Simulation summary

| Formula | System | Functional | F-S distance at the transition state (a bond that the reaction breaks) [Å] | Lower bound on the transition state's imaginary frequency [cm-1] |
|---|---|---|---|---|
| bare monoclinic WO3(001) | etch step SF4(g) → F (on 1 W) + SF3 (on 1 O) (SF4 breaking its S-F bond), 1.08 nm² cell | r2SCAN+rVV10 | 2.11 | 236 |